crystal & case & functional & remark & thermochemical threshold at 0 K [eV] \\
\hline
gas-phase dissociative electron attachment e⁻ + ScCl2(NHMe) → ScCl(NHMe) + Cl⁻ & - & PBE0-D3(BJ)//ωB97X-D3(BJ) & not checked against measurements & 1.81 \\
gas-phase dissociative electron attachment e⁻ + WOF4(NHMe2) → WOF3(NHMe2) + F⁻ & - & B2GP-PLYP-D3(BJ)//ωB97X-D3(BJ) & not checked against measurements & 1.67 \\
gas-phase dissociative electron attachment e⁻ + Ir(allyl)(CO) → Ir(CO)⁻ + allyl & - & ωB97M-V//ωB97X-D3(BJ) & not checked against measurements; unsure, as CCSD(T) disagrees & 1.99 \\
gas-phase dissociative electron attachment e⁻ + SiEtF2 → SiEtF⁻ + F & - & CCSD(T)//ωB97X-D3(BJ) & not checked against measurements & 4.75 \\
ionizing electron–molecule collision e + In(OSiH$_3$) → SiH$_3$O + In⁺ + 2e in the gas phase & - & B2GP-PLYP-D3(BJ)//ωB97X-D3(BJ) & not checked against measurements & 10.27 \\
the gas-phase dissociative ionization e⁻ + GeMe3(NHMe) → GeMe2(NHMe)⁺ + CH3 + 2 e⁻ & - & ωB97M-V//ωB97X-D3(BJ) & not checked against measurements & 9.07 \\
gas-phase electron-impact dissociative ionization e + MoF$_3$(NH$_2$) → MoF$_2$(NH$_2$)⁺ + F + 2e & - & B2GP-PLYP-D3(BJ)//ωB97X-D3(BJ) & not checked against measurements & 12.97 \\
gas-phase ion-pair formation e⁻ + SiH2(OtBu) → SiH2⁻ + OtBu⁺ (rearranged) + e⁻ & - & r²SCAN-D4//ωB97X-D3(BJ) & not checked against measurements & 8.46 \\
gas-phase dissociative ionization e⁻ + BH3(NMe3) → BH3 + NMe3⁺ + 2 e⁻ & - & PBE0-D3(BJ)//ωB97X-D3(BJ) & not checked against measurements & 9.15 \\
reaction Pt(CO)(g) + e⁻ → Pt(g) + CO⁺(g) + 2e⁻ & - & ωB97M-V//ωB97X-D3(BJ) & not checked against measurements; includes a large, rough spin-orbit shift; a ground state's spin is unsure & 16.74 \\
gas-phase dissociative ionization e⁻ + Ta(NtBu)Cl → TaCl⁺ + NtBu + 2 e⁻ & - & B2GP-PLYP-D3(BJ)//ωB97X-D3(BJ) & not checked against measurements & 13.71 \\
the gas-phase ion-pair formation e⁻ + TeEtCl → TeCl⁻ + C2H5⁺ + e⁻ & - & B2GP-PLYP-D3(BJ)//ωB97X-D3(BJ) & not checked against measurements & 7.97 \\
process e⁻ + InF(OH) → InF⁻ + OH (DEA, gas phase) & - & CCSD(T)//ωB97X-D3(BJ) & not checked against measurements & 1.26 \\
the gas-phase dissociative ionization e⁻ + CF3CH=CF2 → CF3CHCF + F⁺ + 2 e⁻ & parent molecule: 1,1,3,3,3-pentafluoropropene & B2GP-PLYP-D3(BJ)//ωB97X-D3(BJ) & this method's mean absolute error is over its lab check's limit & 22.78 \\
the gas-phase ion-pair formation e⁻ + Mo(C4H6)(CO)3 → Mo(C4H6)(CO)2⁻ + CO⁺ + e⁻ & ligand: butadiene & ωB97M-V//ωB97X-D3(BJ) & not checked against measurements & 14.61 \\
gas-phase dissociative ionization e⁻ + TiF2(NMe2) → TiF2 + NMe2⁺ + 2 e⁻ & - & PBE0-D3(BJ)//ωB97X-D3(BJ) & not checked against measurements; a ground state's spin is unsure; the ion is taken intact, though it has a lower isomer & 12.27 \\